Relaxed structures from a DFT study of Ni on Ga's site at the As core of the Lomer edge dislocation in GaAs (F-43m)

They can include metastable forms and reference structures, such as a clean host or a free molecule. Learned potentials proposed many of the starting structures, and made any amorphous part.

The defect in the dipole's cell (As280Ga279Ni, charge +1, net moment 2 μB), relaxed in r2SCAN:
560
Lattice="19.9079 -20.1493 -2.0116 19.9108 20.1493 1.9971 0 0 16.0337" pbc="T T T"
Ga 19.952 -17.998 -0.013
As 22.049 -16.563 -0.013
As 18.087 -16.491 -0.009
Ga 24.443 -12.285 -0.013
Ga 20.454 -12.247 -0.011
Ga 16.555 -12.142 -0.011
Ga 12.637 -11.977 -0.009
As 26.518 -10.885 -0.012
As 18.54 -10.752 -0.011
As 22.465 -10.811 -0.012
As 10.618 -10.669 -0.005
As 14.643 -10.674 -0.01
Ga 8.619 -6.672 0
Ga 12.604 -6.673 -0.009
Ga 16.514 -6.563 -0.01
Ga 20.386 -6.477 -0.01
Ga 24.396 -6.466 -0.011
Ga 28.487 -6.372 -0.011
Ga 32.572 -6.371 -0.011
As 10.614 -5.366 -0.004
As 6.713 -5.225 -0.001
As 14.514 -5.224 -0.007
As 18.37 -5.036 -0.008
As 22.331 -5.026 -0.009
As 26.369 -4.973 -0.01
As 34.678 -4.97 -0.012
As 30.525 -4.85 -0.011
Ga 9.392 -1.245 -0.005
Ga 11.827 -1.247 -0.002
Ga 5.543 -0.824 -0.003
Ga 15.679 -0.824 -0.005
Ga 1.53 -0.738 -0.002
Ga 19.698 -0.742 -0.007
Ga 23.738 -0.698 -0.008
Ga 37.292 -0.664 -0.015
Ga 27.838 -0.615 -0.01
Ni 33.342 -0.575 -0.012
As 32.787 -1.958 1.866
Ga 32.272 2.639 1.945
As 19.54 -19.399 1.99
Ga 18.302 -15.09 1.995
Ga 22.265 -15.142 1.992
As 20.337 -13.667 1.994
As 24.353 -13.74 1.991
As 16.477 -13.517 1.993
Ga 18.546 -9.361 1.993
Ga 22.471 -9.367 1.993
Ga 26.512 -9.393 1.993
Ga 10.615 -9.328 1.999
Ga 14.639 -9.33 1.994
As 8.604 -8.014 2.004
As 12.629 -8.014 1.996
As 16.589 -7.931 1.995
As 20.483 -7.899 1.994
As 24.475 -7.928 1.993
As 28.516 -7.876 1.992
Ga 10.606 -4.035 2
Ga 6.828 -3.864 2.005
Ga 14.39 -3.864 1.996
Ga 18.171 -3.626 1.996
Ga 22.145 -3.595 1.995
Ga 26.243 -3.513 1.992
Ga 34.762 -3.48 1.974
Ga 30.591 -3.341 1.991
As 8.781 -2.521 1.996
As 12.438 -2.522 2.005
As 5.104 -2.215 2
As 16.118 -2.214 2
As 20.057 -2.146 1.997
As 24.069 -2.116 1.995
As 36.964 -2.108 1.978
As 28.24 -2.025 1.99
Ga 8.186 1.905 1.998
Ga 13.038 1.904 2.003
Ga 4.056 2.098 2
Ga 17.175 2.094 2.001
Ga 21.195 2.145 1.998
Ga 25.138 2.205 1.994
Ga 35.952 2.214 1.953
Ga 28.807 2.669 1.973
As 10.616 3.101 2.001
As 6.245 3.462 1.997
As 14.988 3.456 2.004
As 19.098 3.58 2.003
As 23.074 3.638 2
As 26.783 3.93 1.992
As 34.284 3.924 1.985
As 30.548 4.261 1.98
Ga 8.606 7.718 2
Ga 12.631 7.718 2.001
Ga 16.7 7.861 2.003
Ga 20.691 7.897 2.002
Ga 24.59 8.008 1.998
Ga 28.512 8.17 1.993
As 10.618 9.241 2
As 14.626 9.263 2.001
As 18.679 9.333 2.002
As 22.603 9.395 2
As 26.504 9.473 1.998
Ga 24.624 13.586 2
Ga 16.743 13.688 2
Ga 20.75 13.675 2
As 18.806 15.125 1.998
As 22.768 15.111 1.997
Ga 33.202 -0.652 3.933
Ga 19.941 -18.005 3.995
As 22.039 -16.566 3.995
As 18.065 -16.51 3.994
Ga 24.442 -12.286 3.996
Ga 20.452 -12.249 3.998
Ga 16.553 -12.143 3.996
Ga 12.636 -11.98 3.999
As 26.517 -10.886 3.997
As 18.539 -10.753 3.997
As 22.463 -10.812 3.997
As 10.618 -10.671 4.003
As 14.642 -10.675 3.998
Ga 8.619 -6.673 4.009
Ga 12.604 -6.673 4
Ga 16.513 -6.563 3.998
Ga 20.385 -6.477 3.998
Ga 24.394 -6.467 3.997
Ga 28.48 -6.377 3.996
Ga 32.574 -6.375 3.997
As 10.614 -5.366 4.005
As 6.712 -5.225 4.008
As 14.513 -5.224 4.002
As 18.369 -5.036 4
As 22.33 -5.026 3.999
As 26.367 -4.973 3.996
As 34.674 -4.96 3.982
As 30.525 -4.855 3.989
Ga 9.391 -1.245 4.003
Ga 11.826 -1.246 4.006
Ga 5.54 -0.824 4.005
Ga 15.68 -0.824 4.003
Ga 1.523 -0.74 4.003
Ga 19.7 -0.742 4.001
Ga 23.742 -0.698 3.998
Ga 37.296 -0.693 3.981
Ga 27.837 -0.624 3.989
As 7.741 0.52 4
As 13.483 0.518 4.009
As 3.666 0.694 4.003
As 17.56 0.692 4.005
As 21.594 0.747 4.003
As 25.632 0.82 4
As 35.411 0.829 3.966
As 29.29 1.349 3.991
As 31.776 1.346 3.987
Ga 10.617 4.632 4.005
Ga 6.409 4.907 4.002
Ga 14.823 4.904 4.007
Ga 18.878 5.004 4.006
Ga 22.85 5.052 4.003
Ga 26.685 5.302 3.995
Ga 34.375 5.298 3.985
Ga 30.538 5.563 3.983
As 8.585 6.209 4.004
As 12.649 6.209 4.005
As 16.79 6.404 4.007
As 20.811 6.473 4.006
As 24.669 6.631 4.002
As 28.527 6.832 3.994
As 32.54 6.838 3.992
Ga 10.62 10.748 4.005
Ga 14.633 10.757 4.005
Ga 18.671 10.782 4.006
Ga 22.594 10.788 4.005
Ga 26.503 10.818 4.003
As 16.667 12.222 4.003
As 20.656 12.249 4.003
As 24.552 12.216 4.003
As 12.627 12.274 4.004
Ga 22.96 16.524 4.002
Ga 18.98 16.564 3.998
As 21.076 18.004 3.997
As 19.54 -19.401 6.002
Ga 18.291 -15.101 6.001
Ga 22.26 -15.144 6
As 20.329 -13.674 6
As 24.35 -13.742 5.999
As 16.477 -13.516 6.003
Ga 18.545 -9.362 6.002
Ga 22.47 -9.366 6
Ga 26.51 -9.395 6.001
Ga 10.615 -9.33 6.008
Ga 14.637 -9.331 6.002
As 8.604 -8.015 6.012
As 12.628 -8.015 6.004
As 16.588 -7.931 6.003
As 20.482 -7.9 6.002
As 24.475 -7.928 6.001
As 28.516 -7.877 6
Ga 10.607 -4.035 6.008
Ga 6.828 -3.864 6.013
Ga 14.391 -3.863 6.004
Ga 18.172 -3.625 6.004
Ga 22.146 -3.595 6.003
Ga 26.238 -3.519 6.001
Ga 34.812 -3.519 5.995
Ga 30.538 -3.37 5.996
As 8.781 -2.52 6.005
As 12.438 -2.521 6.014
As 5.104 -2.215 6.009
As 16.118 -2.214 6.008
As 20.058 -2.146 6.006
As 24.07 -2.115 6.004
As 36.975 -2.111 5.993
As 28.235 -2.022 6
As 32.819 -2.018 5.986
Ga 8.183 1.904 6.006
Ga 13.038 1.903 6.012
Ga 4.05 2.096 6.008
Ga 17.175 2.094 6.009
Ga 21.195 2.145 6.007
Ga 25.136 2.204 6.004
Ga 35.913 2.196 5.98
Ga 28.798 2.681 5.996
Ga 32.262 2.677 5.993
As 10.614 3.1 6.009
As 6.24 3.461 6.005
As 14.988 3.456 6.013
As 19.098 3.579 6.011
As 23.073 3.639 6.009
As 26.775 3.936 6.003
As 34.282 3.936 5.996
As 30.531 4.28 5.998
Ga 8.605 7.717 6.009
Ga 12.631 7.717 6.01
Ga 16.7 7.861 6.011
Ga 20.692 7.897 6.01
Ga 24.59 8.007 6.006
Ga 28.513 8.166 5.999
As 10.617 9.24 6.009
As 14.626 9.262 6.009
As 18.679 9.333 6.01
As 22.604 9.394 6.008
As 26.506 9.47 6.005
Ga 24.624 13.585 6.008
Ga 16.742 13.692 6.002
Ga 20.751 13.675 6.007
As 18.807 15.128 6.003
As 22.768 15.111 6.005
Ga 19.941 -18.005 8.01
As 22.039 -16.566 8.004
As 18.066 -16.51 8.008
Ga 24.441 -12.287 8.003
Ga 20.452 -12.249 8.002
Ga 16.553 -12.143 8.008
Ga 12.636 -11.98 8.012
As 26.517 -10.887 8.005
As 18.538 -10.753 8.006
As 22.463 -10.812 8.003
As 10.618 -10.671 8.013
As 14.642 -10.675 8.007
Ga 8.62 -6.673 8.016
Ga 12.604 -6.673 8.008
Ga 16.513 -6.563 8.006
Ga 20.385 -6.477 8.006
Ga 24.394 -6.468 8.006
Ga 28.478 -6.381 8.006
Ga 32.578 -6.381 8.005
As 10.614 -5.366 8.013
As 6.713 -5.225 8.016
As 14.513 -5.224 8.01
As 18.369 -5.036 8.008
As 22.331 -5.026 8.007
As 26.367 -4.973 8.006
As 34.683 -4.972 8.005
As 30.527 -4.857 8.005
Ga 9.391 -1.244 8.012
Ga 11.826 -1.246 8.015
Ga 5.539 -0.824 8.014
Ga 15.68 -0.824 8.012
Ga 1.523 -0.742 8.015
Ga 19.701 -0.742 8.01
Ga 23.742 -0.699 8.009
Ga 37.304 -0.7 8.002
Ga 27.835 -0.624 8.007
Ga 33.222 -0.625 8.004
As 7.74 0.52 8.009
As 13.483 0.518 8.018
As 3.665 0.694 8.012
As 17.56 0.692 8.014
As 21.595 0.747 8.011
As 25.632 0.821 8.01
As 35.418 0.824 8.001
As 29.286 1.349 8.006
As 31.772 1.349 8.005
Ga 10.616 4.631 8.013
Ga 6.406 4.906 8.01
Ga 14.823 4.903 8.016
Ga 18.878 5.003 8.015
Ga 22.849 5.052 8.013
Ga 26.682 5.305 8.008
Ga 34.376 5.303 8.002
Ga 30.531 5.575 8.005
As 8.583 6.208 8.012
As 12.649 6.208 8.014
As 16.79 6.404 8.016
As 20.81 6.474 8.015
As 24.667 6.633 8.011
As 28.521 6.839 8.007
As 32.539 6.84 8.003
Ga 10.619 10.746 8.013
Ga 14.635 10.755 8.013
Ga 18.67 10.783 8.013
Ga 22.595 10.788 8.013
Ga 26.505 10.815 8.011
As 16.666 12.226 8.009
As 20.657 12.249 8.011
As 24.554 12.214 8.011
As 12.628 12.272 8.011
Ga 22.961 16.524 8.01
Ga 18.99 16.557 8.008
As 21.077 18.004 8.006
As 19.541 -19.4 10.015
Ga 18.302 -15.09 10.008
Ga 22.264 -15.142 10.008
As 20.337 -13.667 10.006
As 24.353 -13.741 10.007
As 16.477 -13.517 10.013
Ga 18.546 -9.361 10.01
Ga 22.47 -9.367 10.008
Ga 26.51 -9.395 10.009
Ga 10.615 -9.329 10.017
Ga 14.639 -9.33 10.011
As 8.604 -8.014 10.02
As 12.629 -8.014 10.013
As 16.589 -7.931 10.011
As 20.483 -7.9 10.01
As 24.475 -7.928 10.01
As 28.516 -7.877 10.011
Ga 10.607 -4.035 10.017
Ga 6.828 -3.864 10.022
Ga 14.391 -3.864 10.012
Ga 18.172 -3.626 10.012
Ga 22.146 -3.596 10.012
Ga 26.238 -3.519 10.012
Ga 34.812 -3.519 10.014
Ga 30.539 -3.37 10.015
As 8.781 -2.521 10.013
As 12.438 -2.521 10.022
As 5.104 -2.215 10.018
As 16.118 -2.214 10.016
As 20.058 -2.146 10.014
As 24.07 -2.115 10.013
As 36.975 -2.111 10.011
As 28.235 -2.022 10.014
As 32.819 -2.018 10.022
Ga 8.183 1.904 10.015
Ga 13.038 1.903 10.02
Ga 4.05 2.096 10.017
Ga 17.175 2.094 10.017
Ga 21.195 2.145 10.016
Ga 25.136 2.204 10.016
Ga 35.914 2.196 10.021
Ga 28.798 2.68 10.016
Ga 32.262 2.677 10.017
As 10.614 3.1 10.017
As 6.24 3.46 10.014
As 14.988 3.456 10.021
As 19.098 3.579 10.019
As 23.073 3.638 10.017
As 26.775 3.935 10.013
As 34.282 3.936 10.009
As 30.531 4.28 10.012
Ga 8.604 7.716 10.016
Ga 12.631 7.717 10.018
Ga 16.701 7.861 10.019
Ga 20.69 7.899 10.019
Ga 24.59 8.007 10.017
Ga 28.513 8.166 10.016
As 10.618 9.239 10.017
As 14.627 9.262 10.018
As 18.678 9.336 10.019
As 22.603 9.395 10.018
As 26.506 9.471 10.017
Ga 24.624 13.585 10.016
Ga 16.749 13.683 10.017
Ga 20.752 13.674 10.016
As 18.808 15.126 10.015
As 22.769 15.111 10.014
Ga 19.952 -17.998 12.018
As 22.049 -16.563 12.012
As 18.087 -16.491 12.011
Ga 24.443 -12.285 12.012
Ga 20.454 -12.247 12.012
Ga 16.555 -12.142 12.016
Ga 12.637 -11.977 12.02
As 26.518 -10.886 12.013
As 18.54 -10.752 12.014
As 22.465 -10.811 12.012
As 10.618 -10.669 12.021
As 14.643 -10.674 12.015
Ga 8.619 -6.672 12.025
Ga 12.604 -6.673 12.016
Ga 16.513 -6.563 12.015
Ga 20.385 -6.477 12.015
Ga 24.394 -6.467 12.014
Ga 28.481 -6.377 12.015
Ga 32.574 -6.375 12.013
As 10.614 -5.366 12.021
As 6.712 -5.225 12.024
As 14.514 -5.224 12.018
As 18.369 -5.036 12.017
As 22.33 -5.026 12.016
As 26.367 -4.973 12.017
As 34.674 -4.96 12.027
As 30.525 -4.855 12.022
Ga 9.391 -1.244 12.02
Ga 11.826 -1.246 12.024
Ga 5.54 -0.824 12.023
Ga 15.68 -0.824 12.02
Ga 1.523 -0.74 12.026
Ga 19.701 -0.742 12.019
Ga 23.742 -0.698 12.019
Ga 37.296 -0.693 12.022
Ga 27.837 -0.624 12.025
As 7.741 0.52 12.018
As 13.483 0.518 12.026
As 3.666 0.694 12.021
As 17.56 0.692 12.022
As 21.594 0.747 12.02
As 25.632 0.82 12.02
As 35.411 0.829 12.036
As 29.291 1.349 12.02
As 31.777 1.345 12.023
Ga 10.617 4.632 12.021
Ga 6.409 4.907 12.018
Ga 14.823 4.904 12.024
Ga 18.878 5.004 12.023
Ga 22.849 5.053 12.022
Ga 26.685 5.302 12.022
Ga 34.375 5.298 12.02
Ga 30.537 5.563 12.027
As 8.585 6.209 12.02
As 12.65 6.208 12.022
As 16.79 6.404 12.024
As 20.811 6.474 12.023
As 24.669 6.631 12.021
As 28.527 6.832 12.021
As 32.54 6.838 12.014
Ga 10.619 10.746 12.021
Ga 14.635 10.755 12.022
Ga 18.67 10.784 12.024
Ga 22.594 10.789 12.022
Ga 26.503 10.818 12.02
As 16.665 12.226 12.025
As 24.552 12.216 12.02
As 12.628 12.271 12.022
As 20.656 12.25 12.021
Ga 22.962 16.523 12.019
Ga 18.99 16.557 12.021
As 21.078 18.004 12.017
Ga 33.203 -0.652 12.074
As 19.554 -19.396 14.019
Ga 18.306 -15.086 14.018
Ga 22.267 -15.14 14.017
As 20.34 -13.664 14.017
As 24.355 -13.739 14.016
As 16.478 -13.516 14.019
Ga 18.546 -9.361 14.018
Ga 22.471 -9.367 14.017
Ga 26.512 -9.393 14.018
Ga 10.615 -9.328 14.025
Ga 14.639 -9.33 14.019
As 8.604 -8.014 14.029
As 12.629 -8.014 14.021
As 16.59 -7.931 14.02
As 20.484 -7.899 14.019
As 24.475 -7.928 14.019
As 28.516 -7.876 14.019
Ga 10.607 -4.035 14.025
Ga 6.828 -3.864 14.03
Ga 14.391 -3.864 14.021
Ga 18.171 -3.626 14.021
Ga 22.145 -3.595 14.02
Ga 26.243 -3.513 14.021
Ga 34.763 -3.481 14.034
Ga 30.592 -3.341 14.02
As 8.781 -2.52 14.022
As 12.439 -2.522 14.03
As 5.104 -2.215 14.026
As 16.118 -2.214 14.025
As 20.058 -2.146 14.023
As 24.069 -2.116 14.022
As 36.964 -2.108 14.026
As 28.24 -2.025 14.024
Ga 8.186 1.905 14.023
Ga 13.038 1.904 14.028
Ga 4.056 2.098 14.025
Ga 17.175 2.094 14.026
Ga 21.195 2.145 14.024
Ga 25.138 2.205 14.026
Ga 35.953 2.213 14.048
Ga 28.807 2.669 14.039
As 10.616 3.101 14.026
As 6.245 3.462 14.022
As 14.988 3.456 14.03
As 19.098 3.58 14.028
As 23.074 3.639 14.026
As 26.783 3.93 14.024
As 34.284 3.924 14.02
As 30.548 4.261 14.03
Ga 8.605 7.717 14.025
Ga 12.631 7.717 14.026
Ga 16.7 7.861 14.028
Ga 20.691 7.897 14.027
Ga 24.589 8.008 14.025
Ga 28.512 8.17 14.021
As 10.618 9.24 14.026
As 14.626 9.262 14.027
As 18.679 9.333 14.027
As 22.603 9.395 14.026
As 26.504 9.473 14.024
Ga 24.623 13.585 14.025
Ga 16.742 13.692 14.032
Ga 20.75 13.675 14.026
As 18.806 15.128 14.027
As 22.768 15.111 14.023
As 32.788 -1.957 14.142
Ga 32.272 2.639 14.064
As 7.743 0.521 16.026
As 13.483 0.518 16.034
As 3.673 0.696 16.029
As 17.559 0.692 16.031
As 21.592 0.747 16.028
As 25.628 0.817 16.027
As 35.406 0.844 16.017
As 31.834 1.214 16.022
As 29.325 1.323 16.023
Ga 10.617 4.632 16.03
Ga 6.41 4.907 16.027
Ga 14.823 4.904 16.032
Ga 18.878 5.004 16.031
Ga 22.849 5.053 16.029
Ga 26.683 5.303 16.025
Ga 34.376 5.298 16.019
Ga 30.534 5.572 16.022
As 8.586 6.21 16.029
As 12.65 6.209 16.031
As 16.79 6.404 16.033
As 20.81 6.474 16.032
As 24.668 6.632 16.028
As 28.523 6.837 16.024
As 32.541 6.84 16.02
Ga 10.62 10.748 16.029
Ga 14.633 10.757 16.03
Ga 18.671 10.782 16.031
Ga 22.594 10.789 16.03
Ga 26.503 10.818 16.028
As 16.667 12.222 16.031
As 20.656 12.249 16.029
As 24.552 12.216 16.028
As 12.627 12.274 16.03
Ga 22.96 16.524 16.027
Ga 18.98 16.564 16.031
As 21.076 18.004 16.027
